Relaxed structures from a DFT study of Y on W's site at the ⟨100⟩ edge dislocation in W (Im-3m)

They can include metastable forms and reference structures, such as a clean host or a free molecule. Learned potentials proposed many of the starting structures, and made any amorphous part.

The defect in the dipole's cell (W587Y), relaxed in PBEsol with the first 384 atoms held:
588
Lattice="33.445 0 0 0.0809 31.2054 2.2307 0 0 8.9226" pbc="T T T"
W 2.45 0.112 2.232
W 15.821 0.064 2.232
W 5.795 0.27 2.232
W 12.425 0.322 2.232
W 9.115 0.389 2.233
W 30.802 2.045 2.232
W 17.658 2.068 2.232
W 0.664 2.185 2.232
W 3.999 2.333 2.232
W 14.274 2.309 2.232
W 7.396 2.539 2.232
W 10.779 2.627 2.232
W 22.636 4.068 2.231
W 25.859 4.076 2.231
W 19.402 4.161 2.232
W 29.096 4.163 2.231
W 16.137 4.323 2.232
W 32.348 4.284 2.231
W 2.171 4.414 2.232
W 12.809 4.541 2.233
W 5.481 4.56 2.232
W 8.957 4.834 2.232
W 21.084 6.326 2.231
W 24.266 6.288 2.231
W 27.449 6.329 2.231
W 17.896 6.437 2.232
W 30.641 6.422 2.231
W 0.392 6.541 2.232
W 14.69 6.59 2.232
W 3.595 6.667 2.232
W 11.393 6.681 2.233
W 6.807 6.814 2.232
W 22.718 8.534 2.231
W 25.854 8.534 2.232
W 19.59 8.608 2.232
W 28.993 8.598 2.231
W 16.487 8.743 2.232
W 32.126 8.707 2.232
W 1.792 8.837 2.232
W 13.454 8.913 2.232
W 4.85 8.987 2.232
W 7.802 9.185 2.233
W 10.563 9.183 2.232
W 21.205 10.814 2.231
W 24.3 10.77 2.231
W 27.401 10.803 2.231
W 18.135 10.932 2.232
W 30.495 10.9 2.231
W 0.12 11.032 2.232
W 15.109 11.109 2.232
W 3.159 11.185 2.232
W 12.132 11.34 2.232
W 6.156 11.366 2.233
W 9.147 11.52 2.232
W 22.769 13.034 2.231
W 25.846 13.027 2.231
W 19.71 13.134 2.232
W 28.918 13.105 2.231
W 31.969 13.237 2.232
W 16.683 13.304 2.232
W 1.557 13.392 2.232
W 13.679 13.516 2.232
W 4.576 13.559 2.232
W 7.603 13.698 2.233
W 10.657 13.694 2.232
W 33.437 15.603 2.232
W 15.21 15.702 2.232
W 3.022 15.76 2.233
W 6.063 15.893 2.233
W 9.124 15.944 2.233
W 12.184 15.875 2.233
W 1.46 17.969 2.232
W 4.512 18.101 2.233
W 13.72 18.072 2.232
W 7.584 18.179 2.233
W 10.661 18.172 2.233
W 2.935 20.306 2.233
W 6.028 20.403 2.233
W 9.13 20.437 2.233
W 12.224 20.392 2.233
W 4.436 22.608 2.233
W 7.576 22.673 2.232
W 10.712 22.672 2.233
W 2.789 24.784 2.233
W 5.981 24.877 2.233
W 9.164 24.918 2.233
W 12.345 24.88 2.233
W 4.334 27.044 2.233
W 7.571 27.131 2.233
W 10.794 27.138 2.233
W 2.628 29.161 2.232
W 5.926 29.295 2.233
W 12.462 29.318 2.232
W 9.198 29.371 2.233
W 0.782 0.036 4.463
W 4.119 0.189 4.463
W 14.101 0.205 4.463
W 7.46 0.346 4.463
W 10.766 0.388 4.463
W 32.454 2.115 4.462
W 15.971 2.182 4.463
W 2.324 2.257 4.463
W 5.684 2.424 4.463
W 12.457 2.529 4.462
W 9.075 2.605 4.463
W 21.022 4.102 4.462
W 24.245 4.059 4.462
W 27.475 4.113 4.462
W 17.77 4.238 4.462
W 30.719 4.221 4.462
W 0.532 4.348 4.462
W 14.488 4.428 4.463
W 3.808 4.481 4.462
W 7.179 4.674 4.463
W 10.594 4.912 4.462
W 22.674 6.297 4.462
W 25.855 6.3 4.462
W 19.489 6.374 4.462
W 29.042 6.37 4.462
W 16.29 6.512 4.463
W 32.237 6.48 4.462
W 1.988 6.603 4.462
W 5.187 6.731 4.463
W 13.061 6.655 4.463
W 8.479 6.904 4.462
W 24.284 8.525 4.462
W 21.151 8.563 4.462
W 27.423 8.559 4.462
W 30.56 8.65 4.462
W 18.032 8.67 4.462
W 0.24 8.77 4.463
W 14.951 8.826 4.463
W 3.329 8.908 4.463
W 11.968 9.009 4.462
W 6.335 9.067 4.464
W 9.197 9.36 4.463
W 22.75 10.782 4.462
W 25.85 10.777 4.462
W 28.95 10.845 4.462
W 19.666 10.865 4.462
W 16.614 11.014 4.463
W 32.033 10.962 4.462
W 1.644 11.107 4.463
W 13.614 11.212 4.463
W 4.661 11.273 4.463
W 7.637 11.475 4.463
W 10.658 11.481 4.463
W 24.307 13.019 4.462
W 21.236 13.073 4.462
W 27.384 13.057 4.462
W 18.192 13.211 4.462
W 30.446 13.166 4.462
W 0.043 13.313 4.463
W 15.179 13.408 4.463
W 3.068 13.475 4.463
W 6.085 13.639 4.463
W 12.176 13.619 4.463
W 9.13 13.722 4.463
W 31.923 15.524 4.463
W 16.715 15.603 4.463
W 1.507 15.683 4.463
W 4.54 15.831 4.463
W 13.7 15.797 4.463
W 7.59 15.933 4.464
W 10.656 15.926 4.463
W 33.387 17.894 4.463
W 2.984 18.04 4.463
W 15.238 17.995 4.463
W 12.194 18.133 4.463
W 6.046 18.15 4.464
W 9.123 18.187 4.464
W 1.396 20.244 4.463
W 13.764 20.341 4.463
W 4.48 20.361 4.463
W 7.579 20.429 4.463
W 10.68 20.424 4.464
W 2.869 22.557 4.463
W 6.007 22.647 4.463
W 12.279 22.643 4.463
W 9.146 22.681 4.463
W 4.387 24.836 4.464
W 7.574 24.906 4.463
W 10.756 24.91 4.463
W 2.711 26.986 4.463
W 5.955 27.093 4.463
W 9.185 27.148 4.463
W 12.408 27.104 4.463
W 0.975 29.091 4.463
W 4.28 29.231 4.463
W 14.113 29.237 4.463
W 7.566 29.345 4.463
W 10.829 29.363 4.463
W 2.45 0.112 6.693
W 15.821 0.064 6.694
W 5.795 0.27 6.694
W 12.425 0.322 6.694
W 9.115 0.389 6.694
W 30.802 2.045 6.693
W 17.658 2.068 6.693
W 0.664 2.185 6.693
W 3.999 2.333 6.693
W 14.274 2.309 6.694
W 7.396 2.539 6.694
W 10.779 2.627 6.694
W 22.636 4.068 6.693
W 25.859 4.076 6.693
W 19.402 4.161 6.693
W 29.096 4.163 6.693
W 16.137 4.323 6.693
W 32.348 4.284 6.693
W 2.171 4.414 6.693
W 12.809 4.541 6.694
W 5.481 4.56 6.694
W 8.957 4.834 6.694
W 21.084 6.326 6.693
W 24.266 6.288 6.693
W 27.449 6.329 6.693
W 17.896 6.437 6.693
W 30.641 6.422 6.693
W 0.392 6.541 6.693
W 14.69 6.59 6.693
W 3.595 6.667 6.693
W 11.393 6.681 6.694
W 6.807 6.814 6.693
W 22.718 8.534 6.693
W 25.854 8.534 6.693
W 19.59 8.608 6.693
W 28.993 8.598 6.693
W 16.487 8.743 6.693
W 32.126 8.707 6.693
W 1.792 8.837 6.693
W 13.454 8.913 6.693
W 4.85 8.987 6.694
W 7.802 9.185 6.694
W 10.563 9.183 6.694
W 21.205 10.814 6.693
W 24.3 10.77 6.692
W 27.401 10.803 6.693
W 18.135 10.932 6.693
W 30.495 10.9 6.693
W 0.12 11.032 6.693
W 15.109 11.109 6.693
W 3.159 11.185 6.693
W 12.132 11.34 6.693
W 6.156 11.366 6.694
W 9.147 11.52 6.694
W 22.769 13.034 6.693
W 25.846 13.027 6.693
W 19.71 13.134 6.693
W 28.918 13.105 6.693
W 31.969 13.237 6.693
W 16.683 13.304 6.693
W 1.557 13.392 6.693
W 13.679 13.516 6.694
W 4.576 13.559 6.694
W 7.603 13.698 6.694
W 10.657 13.694 6.694
W 33.437 15.603 6.694
W 15.21 15.702 6.693
W 3.022 15.76 6.694
W 6.063 15.893 6.694
W 9.124 15.944 6.694
W 12.184 15.875 6.694
W 1.46 17.969 6.694
W 4.512 18.101 6.694
W 13.72 18.072 6.694
W 7.584 18.179 6.694
W 10.661 18.172 6.694
W 2.935 20.306 6.694
W 6.028 20.403 6.694
W 9.13 20.437 6.694
W 12.224 20.392 6.694
W 4.436 22.608 6.694
W 7.576 22.673 6.694
W 10.712 22.672 6.694
W 2.789 24.784 6.694
W 5.981 24.877 6.694
W 9.164 24.918 6.694
W 12.345 24.88 6.694
W 4.334 27.044 6.694
W 7.571 27.131 6.694
W 10.794 27.138 6.694
W 2.628 29.161 6.694
W 5.926 29.295 6.694
W 12.462 29.318 6.694
W 9.198 29.371 6.694
W 0.782 0.036 8.924
W 4.119 0.189 8.924
W 14.101 0.205 8.925
W 7.46 0.346 8.925
W 10.766 0.388 8.925
W 32.454 2.115 8.924
W 15.971 2.182 8.924
W 2.324 2.257 8.924
W 5.684 2.424 8.925
W 12.457 2.529 8.924
W 9.075 2.605 8.925
W 21.022 4.102 8.924
W 24.245 4.059 8.924
W 27.475 4.113 8.924
W 17.77 4.238 8.924
W 30.719 4.221 8.924
W 0.532 4.348 8.924
W 14.488 4.428 8.925
W 3.808 4.481 8.924
W 7.179 4.674 8.924
W 10.594 4.912 8.924
W 22.674 6.297 8.924
W 25.855 6.3 8.924
W 19.489 6.374 8.924
W 29.042 6.37 8.923
W 16.29 6.512 8.924
W 32.237 6.48 8.924
W 1.988 6.603 8.924
W 5.187 6.731 8.925
W 13.061 6.655 8.925
W 8.479 6.904 8.924
W 24.284 8.525 8.924
W 21.151 8.563 8.924
W 27.423 8.559 8.924
W 30.56 8.65 8.924
W 18.032 8.67 8.924
W 0.24 8.77 8.924
W 14.951 8.826 8.924
W 3.329 8.908 8.924
W 11.968 9.009 8.924
W 6.335 9.067 8.925
W 9.196 9.36 8.925
W 22.75 10.782 8.924
W 25.85 10.777 8.924
W 28.95 10.845 8.924
W 19.666 10.865 8.924
W 16.614 11.014 8.925
W 32.033 10.962 8.924
W 1.644 11.107 8.925
W 13.614 11.212 8.924
W 4.661 11.273 8.925
W 7.637 11.475 8.925
W 10.658 11.481 8.925
W 24.307 13.019 8.924
W 21.236 13.073 8.924
W 27.384 13.057 8.924
W 18.192 13.211 8.924
W 30.446 13.166 8.924
W 0.043 13.313 8.925
W 15.179 13.408 8.924
W 3.068 13.475 8.924
W 6.085 13.639 8.925
W 12.176 13.619 8.925
W 9.13 13.722 8.925
W 31.923 15.524 8.924
W 16.715 15.603 8.924
W 1.507 15.683 8.924
W 4.54 15.831 8.924
W 13.7 15.797 8.924
W 7.59 15.933 8.924
W 10.656 15.926 8.924
W 33.387 17.894 8.923
W 2.984 18.04 8.924
W 15.238 17.995 8.924
W 12.194 18.133 8.924
W 6.046 18.15 8.924
W 9.123 18.187 8.924
W 1.396 20.244 8.924
W 13.764 20.341 8.924
W 4.48 20.361 8.924
W 7.579 20.429 8.924
W 10.68 20.424 8.924
W 2.869 22.557 8.924
W 6.007 22.647 8.924
W 12.279 22.643 8.924
W 9.146 22.681 8.924
W 4.387 24.836 8.924
W 7.574 24.906 8.924
W 10.756 24.91 8.924
W 2.711 26.986 8.924
W 5.955 27.093 8.924
W 9.185 27.148 8.924
W 12.408 27.104 8.924
W 0.975 29.091 8.924
W 4.28 29.231 8.924
W 14.113 29.237 8.924
W 7.566 29.345 8.924
W 10.829 29.363 8.924
W 24.235 1.846 2.231
W 20.964 1.903 2.232
W 27.507 1.911 2.231
W 21.244 15.326 2.233
W 24.307 15.255 2.231
W 27.371 15.305 2.233
W 30.411 15.444 2.232
W 18.219 15.503 2.232
W 22.772 17.5 2.232
W 25.834 17.491 2.234
W 28.86 17.641 2.232
W 19.751 17.687 2.233
W 31.875 17.814 2.232
W 16.748 17.903 2.232
W 27.285 19.826 2.236
W 21.305 19.857 2.231
W 30.276 20.019 2.232
W 18.325 20.095 2.231
W 33.311 20.176 2.231
W 15.296 20.275 2.231
W 22.892 22.01 2.223
W 25.656 22.005 2.247
W 28.587 22.218 2.229
W 19.99 22.284 2.228
W 31.639 22.371 2.232
W 1.304 22.5 2.232
W 16.947 22.463 2.231
W 13.841 22.599 2.232
W 29.839 24.541 2.227
W 18.742 24.616 2.227
W 33.039 24.668 2.234
W 15.537 24.771 2.232
W 24.358 26.43 2.243
W 27.937 26.644 2.239
W 31.253 26.793 2.231
W 1.08 26.924 2.233
W 17.306 26.884 2.231
W 14.031 27.045 2.231
W 26.004 28.673 2.236
W 19.166 28.908 2.232
W 29.419 28.869 2.232
W 32.761 29.021 2.231
W 15.775 29.137 2.232
W 24.311 30.841 2.229
W 20.991 30.92 2.232
W 27.628 30.929 2.228
W 17.603 31.146 2.232
W 30.975 31.093 2.232
W 24.294 19.652 2.251
W 26.635 24.402 2.269
W 21.983 24.469 2.308
W 20.648 26.671 2.252
W 22.624 28.654 2.255
W 22.601 1.859 4.464
W 25.868 1.865 4.463
W 19.312 1.981 4.46
W 29.15 1.974 4.462
W 22.772 15.275 4.462
W 25.842 15.266 4.462
W 19.728 15.407 4.462
W 28.893 15.371 4.462
W 24.303 17.468 4.462
W 21.255 17.581 4.462
W 27.35 17.558 4.462
W 30.367 17.729 4.462
W 18.251 17.798 4.462
W 22.778 19.715 4.462
W 25.803 19.72 4.462
W 28.779 19.927 4.462
W 19.818 19.986 4.462
W 31.789 20.101 4.462
W 16.816 20.192 4.462
W 24.24 21.841 4.462
W 27.102 22.123 4.462
W 21.466 22.171 4.462
W 30.101 22.3 4.463
W 18.478 22.374 4.462
W 33.188 22.438 4.463
W 15.399 22.537 4.463
W 24.905 24.324 4.464
W 20.348 24.527 4.462
W 28.22 24.472 4.462
W 31.43 24.605 4.463
W 1.188 24.728 4.463
W 17.142 24.694 4.462
W 13.942 24.834 4.463
W 22.706 26.391 4.462
W 26.195 26.554 4.463
W 29.603 26.724 4.463
W 18.962 26.784 4.462
W 32.892 26.86 4.463
W 15.665 26.969 4.463
W 24.324 28.644 4.462
W 20.939 28.735 4.462
W 27.728 28.783 4.462
W 31.097 28.948 4.462
W 17.462 29.027 4.462
W 22.654 30.863 4.462
W 25.968 30.871 4.462
W 19.314 31.02 4.462
W 29.305 31.014 4.463
W 32.644 31.168 4.462
W 21.983 24.469 6.615
W 24.237 1.846 6.693
W 20.965 1.905 6.693
W 27.506 1.911 6.693
W 21.244 15.326 6.691
W 24.307 15.255 6.693
W 27.372 15.305 6.691
W 30.411 15.444 6.693
W 18.219 15.503 6.694
W 22.772 17.5 6.692
W 25.834 17.491 6.69
W 28.86 17.641 6.692
W 19.751 17.687 6.691
W 31.875 17.815 6.693
W 16.748 17.903 6.694
W 24.294 19.652 6.673
W 27.284 19.826 6.688
W 21.305 19.857 6.694
W 30.276 20.02 6.693
W 18.325 20.095 6.693
W 33.311 20.176 6.694
W 15.296 20.275 6.694
W 22.892 22.01 6.701
W 25.656 22.006 6.677
W 28.587 22.218 6.696
W 19.99 22.284 6.696
W 31.639 22.371 6.694
W 1.304 22.5 6.693
W 16.947 22.463 6.694
W 13.841 22.599 6.694
W 26.636 24.401 6.657
W 29.839 24.541 6.698
W 18.742 24.616 6.698
W 33.039 24.668 6.692
W 15.537 24.771 6.694
W 24.359 26.431 6.681
W 27.937 26.644 6.686
W 20.648 26.671 6.672
W 31.253 26.793 6.694
W 1.081 26.924 6.693
W 17.306 26.884 6.694
W 14.031 27.045 6.694
W 22.624 28.652 6.67
W 26.004 28.674 6.688
W 19.165 28.909 6.692
W 29.42 28.869 6.693
W 32.761 29.021 6.694
W 15.775 29.137 6.694
W 24.311 30.841 6.695
W 20.991 30.92 6.692
W 27.628 30.929 6.697
W 17.603 31.146 6.692
W 30.975 31.093 6.693
W 22.601 1.859 8.922
W 25.868 1.865 8.922
W 19.311 1.981 8.926
W 29.15 1.974 8.924
W 22.771 15.27 8.923
W 25.843 15.261 8.923
W 19.727 15.405 8.923
W 28.895 15.368 8.923
W 24.302 17.46 8.923
W 27.357 17.544 8.923
W 21.249 17.57 8.923
W 30.367 17.73 8.924
W 18.25 17.798 8.924
W 22.771 19.685 8.923
W 25.822 19.669 8.923
W 28.771 19.934 8.923
W 19.824 19.991 8.923
W 31.787 20.101 8.924
W 16.819 20.194 8.924
W 24.297 21.654 8.923
W 27.086 22.14 8.923
W 21.501 22.183 8.923
W 30.1 22.298 8.924
W 18.492 22.379 8.924
W 33.189 22.439 8.924
W 15.402 22.539 8.924
Y 24.303 24.262 8.923
W 20.398 24.535 8.924
W 28.216 24.48 8.924
W 31.433 24.605 8.924
W 1.19 24.728 8.924
W 17.151 24.697 8.924
W 13.944 24.833 8.924
W 26.232 26.532 8.923
W 22.405 26.558 8.924
W 29.611 26.723 8.924
W 18.975 26.781 8.924
W 32.894 26.859 8.924
W 15.666 26.969 8.924
W 24.306 28.613 8.924
W 20.904 28.763 8.923
W 27.709 28.757 8.924
W 31.094 28.949 8.924
W 17.467 29.026 8.924
W 22.656 30.852 8.923
W 25.964 30.859 8.924
W 19.304 31.032 8.924
W 29.303 31.013 8.924
W 32.643 31.169 8.924
